DFT results

tetragonal Y₂ZrInO (P4/mmm, #123) / DFT (r2SCAN) / ε_1 at 633 nm -1.7 / ε″(633 nm) 23